{"formula": "IrLaCa₂", "sg": "Pnma", "xc": "PET-MAD-S 1.6 (machine-learned potential)", "energy of formation [eV per atom]": -0.44}
{"formula": "AuYSi", "sg": "P6₃/mmc", "case": "gallium replacing silicon (Ga_Si), 1 in 8", "xc": "r²SCAN+SOC", "density of states within about 0.4 eV of the Fermi level [states/eV per atom]": 0.421}
{"formula": "Ba2LaRuO6", "sg": "R-3", "case": "Se substituting for O, 1 in 18", "xc": "r²SCAN+rVV10", "remark": "not the ground state", "net spin moment of the cell [μB]": 9, "largest spin moment on one atom [μB]": 1.781}
{"formula": "Zn₄TiZr", "sg": "F4̄3m", "xc": "r²SCAN+D3(BJ)", "density of states within about 0.4 eV of the Fermi level [states/eV per atom]": 0.397, "spin polarisation near the Fermi level [%]": 2.49, "largest spin moment on one atom [μB]": 1.468}
{"formula": "TiPd14Sn", "sg": "P4/mmm", "xc": "GGA-PBEsol", "density of states within about 0.4 eV of the Fermi level [states/eV per atom]": 1.016}
{"formula": "NbMo₂TiS₈", "sg": "Imm2", "case": "neutral oxygen interstitial (Oᵢ), 24-atom cell", "xc": "r²SCAN+D3(BJ)", "largest shift of a host atom [Å]": 0.731}
{"formula": "Zn₃CaGe₂", "sg": "C2/m", "xc": "LDA", "density of states within about 0.4 eV of the Fermi level [states/eV per atom]": 0.247}
{"formula": "Ag₅Pt₃", "sg": "R3̄m", "case": "neutral silver vacancy (V_Ag) (site 3 of 3), 32-atom cell, Pt-rich", "xc": "GGA-PBEsol", "defect formation energy [eV]": 0.88}